Calculated properties

Compound  Functional  Remark  Energy of the proposed path's top relative to the gas-phase reactant [eV]
loss of one H atom from adsorbed SiHF₃ to the Mo(111) surface, leaving SiF₃* and H*  RPBE//rev-vdW-DF2  it probably has a faster way to split; no saddle was found on the path; the top lies below the separated reactants or products  0.06
loss of one H atom from adsorbed SiH₃OH to the Ru(101̄1) surface, leaving SiH₂OH* and H*  r2SCAN+rVV10//rev-vdW-DF2  the same calculation in rev-vdW-DF2 missed its lab check; it probably has a faster way to split; no saddle, as the path falls straight to the products; a reactant or product has no intact minimum; further bonds break past the saddle  -3.16